DFT results

Task: estimate the optB88-vdW//rev-vdW-DF2 result for hydrogen transfer from cyclo[CH2CH2CH2CH2CH]* to the mixed Si–Ti-terminated C54-TiSi2(131) surface (axes a < b < c), giving cyclo[CH2CH2CH2CHCH]* + H* (remark: not checked against measurements).
Answer: energy of reaction with all species adsorbed separately 0.28 eV

Q: What does r2SCAN+rVV10//rev-vdW-DF2 give for the reaction SiCl4* → SiCl3* + Cl* on Ni-terminated δ-Ni2Si(100) (axes b < a < c) precovered with 3.8 SiCl per nm² (1.05 nm² cell) (remark: the same calculation in rev-vdW-DF2 missed its lab check on clean surfaces' barriers; the saddle is mainly another motion than the bond's breaking; the clean surface's value is doubtful)?
A: The change in transition-state energy from the clean surface, with both energies relative to the gas is 0.04 eV.

Task: estimate the DD-PBE0 on HSE06 geometries result for a silicon atom occupying an aluminum lattice site adjacent to a carbon atom occupying a nitrogen lattice site in w-AlN (charge +1, spin 1/2, about Cs symmetry, nucleus: Al with 3 N at 1.87 to 1.91 Å and 1 C at 1.99 Å, 1.99 Å from the atom with the most spin, mean of 2 alike).
Answer: e²qQ/h of ²⁷Al 3.81 MHz and N↑ − N↓ in the atom's Voronoi cell 0.012 electrons

Task: estimate the HSE06 result for a missing indium atom adjacent to a titanium atom occupying an indium lattice site in bixbyite In2O3 [Ia-3] (on the In site with 6 O neighbours at a mean 2.18 Å and the In site with 6 O neighbours at a mean 2.19 Å, net spin 1 μB at charge -1 and 0 μB at charge -2, in a metastable form at charge -1) (remark: one charge is never the lowest (negative U); such values missed their lab check).
Answer: relaxation energy in charge state -1, from the equilibrium geometry of charge state -2 0.91 eV, Huang–Rhys factor S for relaxation in charge state -1 from the geometry of charge state -2 28, effective phonon frequency ħΩ for charge state -1 in the -1/-2 configuration coordinate diagram 28 meV, relaxation energy in charge state -2, from the equilibrium geometry of charge state -1 1.15 eV, Huang–Rhys factor S for relaxation in charge state -2 from the geometry of charge state -1 32 and effective phonon frequency ħΩ for charge state -2 in the -1/-2 configuration coordinate diagram 32 meV

Task: estimate the r²SCAN result for one W atom inserted into an a-C:H network containing 36% hydrogen (charge +1, mean over cells' lowest sites) (remark: the glass is a bond-switching model).
Answer: Bader charge on the W atom 1.51 e and total spin moment of the cell 1 Bohr magnetons

Task: estimate the r2SCAN-D4//ωB97X-D3(BJ) result for the gas-phase dissociative electron attachment e⁻ + ScCl2(NMe2) → ScCl(NMe2)⁻ + Cl (remark: not checked against measurements).
Answer: thermochemical threshold at 0 K 4.53 eV

Task: estimate the LAK with a full core hole on r2SCAN geometries result for an O atom (of a hydroxyl; neighbours Ga at 1.91 Å (which has 5 O), In at 2.32 Å (6 O); H at 0.973 Å; 0.97 Å from the defect) at interstitial H (charge +1; as a hydroxyl; nearest metals Ga at 2.4 Å, In at 2.7 Å, Ga at 2.8 Å, Ga at 3.0 Å and In at 3.2 Å) in In-Ga-O in the amorphous phase (In:Ga at. ratio 2:1) (remark: such values missed their lab check; a learned potential made the glass).
Answer: chemical shift of the O K absorption edge onset vs. the same atom with the defect absent 1.51 eV and centre-of-gravity shift of the O K-edge absorption spectrum with respect to the same atom in the defect-free cell 0.60 eV

Task: estimate the LAK on r2SCAN geometries result for a Zn atom (bonded to 4 O; 3.28 Å from the defect) at interstitial H (charge -1; as H on metal; nearest metals Zn at 1.8 Å, In at 1.8 Å, In at 2.7 Å, Zn at 3.3 Å and Zn at 3.3 Å) in amorphous oxide with a metal composition of In:Ga:Zn = 3:2:1 (remark: such values missed their lab check; a learned potential made the glass; usually not the lowest form at this charge).
Answer: C_Q(⁶⁷Zn) -9.6 MHz